Compound & Functional & Density [g/cm³] & Energy relative to the most stable decomposition products [meV/atom] & Atomization energy per atom [eV/atom] & DOS at the Fermi level [per eV per atom] \\
\hline
Nb$_{2}$CS MAX phase & r2SCAN meta-GGA & 6.91 & 16 & 6.80 & 0.44 \\